DFT results

compound & space group & case & method & remark & result & experiment \\
\hline
AlN & P6₃mc, No. 186 & ordered alloy with Ca substituting for 1 of 8 Al atoms, wurtzite structure, neutral Al7CaN8 cell of symmetry Cm, in shear on (10-10) along [-12-10], other stresses relaxed & HSE06 on r2SCAN geometries & the cell distorts with no load, and only one orientation of that was followed; on a coarse k-mesh that may miss the band edges & Eg at the highest stress reached in r2SCAN (highest filled to lowest empty state, 0 if the impurity supplies carriers) 1.28 eV & - \\
InP & F-43m & in tension along [210], other stresses relaxed & HSE06 on r2SCAN geometries & on a coarse k-mesh that may miss the band edges & bandgap at the r2SCAN peak stress 0.25 eV & - \\
Σ11 (113)[1-10] symmetric tilt grain boundary in rock-salt MgO & - & - & PBEsol & from thin grains and few k-points, so it can be tenths of an eV off; the two grains' band edges are offset, which narrows the gap & theoretical energy gap 2.35 eV & - \\
Si & Fd-3m & ordered alloy with C on 1 of 32 Si sites, neutral Si31C cell of symmetry I-43m, in tension along [111], other stresses relaxed & HSE06 on r2SCAN geometries & on a coarse k-mesh that may miss the band edges & Eg at the highest stress reached in r2SCAN (highest filled to lowest empty state, 0 if the impurity supplies carriers) 0.41 eV & - \\
GaN & P6₃mc, No. 186 & (10-10) cleavage, wurtzite phase, interplanar distance 1.84 Å at the cut, each surface terminated by Ga and N & r²SCAN & on a k-mesh that may miss the band edges & theoretical bandgap at a rigid opening displacement of 0.15 Å 2.25 eV; theoretical bandgap at a rigid opening displacement of 0.3 Å 2.16 eV; theoretical bandgap at a rigid opening displacement of 0.45 Å 2.06 eV; theoretical bandgap at a rigid opening displacement of 0.6 Å 1.93 eV; theoretical bandgap at a rigid opening displacement of 0.8 Å 1.75 eV; theoretical bandgap at a rigid opening displacement of 1.05 Å 1.53 eV & - \\
monoclinic HfO₂ with a (121) twin boundary & - & - & HSE06 & from thin grains and few k-points, so it can be tenths of an eV off & theoretical energy gap 5.66 eV; energy of the highest occupied state relative to the bulk valence-band top 0.06 eV; lowest empty level relative to the bottom of the bulk conduction band 0.02 eV & - \\
Σ13 (320)[001] symmetric tilt grain boundary in rutile TiO2 & - & - & HSE06 & from thin grains and few k-points, so it can be tenths of an eV off; the two grains' band edges are offset, which narrows the gap; may depend on the cell's size & theoretical energy gap 2.80 eV; energy of the highest occupied state relative to the bulk valence-band top -0.21 eV; lowest empty level relative to the bottom of the bulk conduction band -0.35 eV & - \\
LiTaO3 & R3c & LiNbO3-type structure, in shear on (0001) along [-1100], other stresses relaxed & HSE06 on r2SCAN geometries & past the first instability in r2SCAN; on a coarse k-mesh that may miss the band edges & bandgap at the r2SCAN peak stress 5.69 eV & - \\
AsGa & F-43m, No. 216 & ordered alloy with Cd substituting for 1 of 8 Ga atoms, charge-neutral Ga₇CdAs₈ cell with F-43m symmetry, under [111] uniaxial tensile stress, remaining stresses zero & HSE06 on r2SCAN geometries & on a coarse k-mesh that may miss the band edges & Eg at the highest stress reached in r2SCAN (highest filled to lowest empty state, 0 if the impurity supplies carriers) 0.00 eV & - \\
BN & F-43m, No. 216 & under [110] uniaxial tensile stress & r²SCAN & past the first instability in r2SCAN; on a coarse k-mesh that may miss the band edges & bandgap at the r2SCAN peak stress 2.33 eV & - \\
MoS₂ & P6₃/mmc, No. 194 & (0001) cleavage, 2H polytype, cleavage across the 3.10 Å gap between adjacent S planes & r2SCAN+rVV10 & on a k-mesh that may miss the band edges & theoretical bandgap at a rigid opening displacement of 0.15 Å 1.05 eV; theoretical bandgap at a rigid opening displacement of 0.3 Å 1.07 eV; theoretical bandgap at a rigid opening displacement of 0.45 Å 1.08 eV; theoretical bandgap at a rigid opening displacement of 0.6 Å 1.09 eV; theoretical bandgap at a rigid opening displacement of 0.64 Å 1.10 eV; theoretical bandgap at a rigid opening displacement of 0.8 Å 1.10 eV & - \\
ZnO & P63mc & wurtzite structure & r²SCAN & on a k-mesh that may miss the band edges & theoretical bandgap 1.23 eV & ZnO (hexagonal): band gap 3.2 eV (300 K, direct) \\
symmetric [1-10] tilt grain boundary on the (111) plane in rutile SnO₂ & - & - & r²SCAN & from thin grains and few k-points, so it can be tenths of an eV off & theoretical energy gap 1.70 eV & - \\
Ge & Fd-3m, No. 227 & under (001)[110] shear, all other stress components relaxed & r²SCAN & on a coarse k-mesh that may miss the band edges & bandgap at the r2SCAN peak stress 0.00 eV & - \\
free-standing monolayer ZrNCl (β) & - & - & HSE06 & - & theoretical band gap energy 2.89 eV & - \\
free-standing monolayer WSe2 (2H) under 2% biaxial tension & - & - & dielectric-dependent range-separated hybrid r2SCAN & - & theoretical band gap energy 2.29 eV & - \\
LiNbO3 & R3c & LiNbO3-type structure, in uniaxial strain normal to (11-20), lateral lattice held & HSE06 on r2SCAN geometries & on a coarse k-mesh that may miss the band edges & bandgap at the r2SCAN peak stress 4.78 eV & - \\
[1-10] asymmetric tilt Σ3 (55-7)/(-1-13) GB of C (diamond structure) & - & - & HSE06 & from thin grains and few k-points, so it can be tenths of an eV off; a lower structure may exist; may depend on the cell's size & theoretical energy gap 5.51 eV; energy of the highest occupied state relative to the bulk valence-band top -0.30 eV; lowest empty level relative to the bottom of the bulk conduction band -0.14 eV & - \\
F₂Mg & P4₂/mnm, No. 136 & (101) cleavage, rutile-type, interlayer spacing 1.00 Å at the cleavage plane, F as the top layer of each surface & r²SCAN & on a k-mesh that may miss the band edges & theoretical bandgap at a rigid opening displacement of 0.15 Å 8.00 eV; theoretical bandgap at a rigid opening displacement of 0.3 Å 7.80 eV; theoretical bandgap at a rigid opening displacement of 0.41 Å 7.63 eV; theoretical bandgap at a rigid opening displacement of 0.45 Å 7.56 eV; theoretical bandgap at a rigid opening displacement of 0.6 Å 7.32 eV; theoretical bandgap at a rigid opening displacement of 0.8 Å 7.01 eV & - \\
SiO2 & P3121 & α-quartz structure, in tension along [0001], other stresses relaxed & HSE06 on r2SCAN geometries & past the first instability in r2SCAN; on a coarse k-mesh that may miss the band edges & bandgap at the r2SCAN peak stress 2.02 eV & - \\
Si3N4 & P63/m & β-Si3N4-type structure, in compression along [0001], other stresses relaxed & r²SCAN & past the first instability in r2SCAN; on a coarse k-mesh that may miss the band edges & bandgap at the r2SCAN peak stress 0.00 eV & - \\
free-standing monolayer 1T-HfS2 & - & - & dielectric-dependent range-separated hybrid r2SCAN & - & theoretical band gap energy 3.05 eV & - \\
free-standing monolayer GaSe & - & - & HSE06 & - & theoretical band gap energy 2.85 eV & - \\
free-standing monolayer SnO & - & - & G0W0 from r2SCAN & - & theoretical band gap energy 5.50 eV & - \\
free-standing monolayer MoSSe (Janus 2H) & - & - & HSE06 & - & theoretical band gap energy 2.10 eV & - \\
Ga2O3 & C2/m & β-gallia-type structure, axes b < c < a, β = 104°, in tension along [100], other stresses relaxed & HSE06 on r2SCAN geometries & on a coarse k-mesh that may miss the band edges & bandgap at the r2SCAN peak stress 3.69 eV & - \\
CaF₂ & Fm-3m, No. 225 & (111) cleavage, fluorite structure, cleaved between atomic layers 1.57 Å apart, both surfaces F-terminated & r²SCAN & on a k-mesh that may miss the band edges & theoretical bandgap at a rigid opening displacement of 1.05 Å 7.47 eV; theoretical bandgap at a rigid opening displacement of 1.4 Å 7.31 eV; theoretical bandgap at a rigid opening displacement of 1.9 Å 7.18 eV; theoretical bandgap at a rigid opening displacement of 2.6 Å 7.16 eV; theoretical bandgap at a rigid opening displacement of 3.6 Å 7.25 eV & - \\
Al₂Cu & I4/mcm, No. 140 & freestanding NW (wire axis ∥ [001], D = 0.48 nm), 6 atoms per unit cell, composition Al₄Cu₂ & PBEsol on rescaled r2SCAN geometries & - & theoretical bandgap 0.04 eV & undoped Al2Cu (Al2Cu type, I4/mcm): band gap 0 eV (a metal, no gap) \\
BaF2 & Fm-3m & cleavage on the (110) plane, fluorite-type structure, cut between atomic planes 2.19 Å apart, with Ba and F outermost on both sides & r²SCAN & on a k-mesh that may miss the band edges & theoretical bandgap at a rigid opening displacement of 0.15 Å 7.35 eV; theoretical bandgap at a rigid opening displacement of 0.3 Å 7.23 eV; theoretical bandgap at a rigid opening displacement of 0.45 Å 7.11 eV; theoretical bandgap at a rigid opening displacement of 0.55 Å 7.03 eV; theoretical bandgap at a rigid opening displacement of 0.6 Å 6.99 eV; theoretical bandgap at a rigid opening displacement of 0.8 Å 6.83 eV & - \\
free-standing monolayer GaTe & - & - & HSE06 & - & theoretical band gap energy 2.17 eV & - \\
the (10-11) twin boundary in corundum Al2O3 & - & - & HSE06 & from thin grains and few k-points, so it can be tenths of an eV off; the two grains' band edges are offset, which narrows the gap; a lower structure may exist & theoretical energy gap 7.55 eV; energy of the highest occupied state relative to the bulk valence-band top 0.33 eV; lowest empty level relative to the bottom of the bulk conduction band -0.17 eV & - \\
Al₃Ti & I4/mmm, No. 139 & freestanding NW (wire axis ∥ [100], D = 0.46 nm), D022 structure, 4 atoms per repeat, as Al3Ti & r²SCAN & magnetic here, unlike the bulk, perhaps spuriously; functionals differ widely on its moments; another spin state competes & theoretical bandgap 0.22 eV & undoped Al3Ti (phase not stated): band gap 0 eV (metallic, no gap) \\